DFT results

Cs2Sr2PBi in P4mm, No. 99 | LDA (VWN) | m_e*: 0.17 m₀
BAsO4 in F-43m, No. 216 | GGA-PBEsol (remark: without LO-TO splitting) | highest-frequency Γ mode without LO–TO splitting: 1189 cm⁻¹